MACE-MPA-0 (machine-learned potential) predicts that TiCoPtAl (space group P4mm, No. 99) has a lowest zone-center optical phonon frequency (negative if imaginary) of 126.0 1/cm.